marcasite FeS2 [Pnnm], at 4 GPa
functional: PBEsol+DMFT
largest lasting moment of a d shell in the paramagnet: 0.000 μB
largest instantaneous moment of a d shell: 1.411 μB

zincblende CdS [F4̄3m], +2% uniaxial strain along [110], other dimensions held
functional: HSE06 hybrid DFT
computed band gap: 1.82 eV
observed: unstrained CdS (sphalerite, F-43m): band gap = 2.4 eV

tetragonal RbLiMoO₄ [I4̄]
functional: DFT (PBEsol)
computed band gap: 4.52 eV

Ag2Ga2STe3 [P3m1]
functional: PET-OMAD-S (machine-learned potential)
remark: doubtful: it includes the strain energy of another functional's geometry
formation energy: 0.00 eV per atom

monoclinic Sr₂GeO₄ [P2₁/m]
functional: r2SCAN meta-GGA
formation energy: -2.68 eV per atom

tetragonal RbNaBe₂P₂ [P4mm]
functional: r²SCAN+D4
remark: doubtful
mean electronic relative permittivity: 6.648
long-wavelength refractive index (mean over directions): 2.578

hexagonal Ti₃ZnAl₃Si₂ [P6̄2m]
functional: PET-OMat-S (machine-learned potential)
elastic constant C44: 65.22 GPa
Poisson's ratio (Hill average): 0.313
longitudinal speed of sound in a polycrystal: 6.687 km/s
transverse speed of sound in a polycrystal: 3.488 km/s
elastic Debye temperature: 468.0 K

palmierite (K₂PbS₂O₈)
functional: DFT-LDA
formation energy: -2.06 eV per atom